{"formula": "diamond(001)-(2×1):H", "case": "neutral Sn atom on C's site, 1.01 nm² surface cell", "xc": "r2SCAN+rVV10", "remark": "includes a rearrangement of the surface", "avg. Sn-host bond length (top atomic layer) [Å]": 2.11, "mean Sn–host bond length d_avg at a site in the second atomic layer [Å]": 2.32}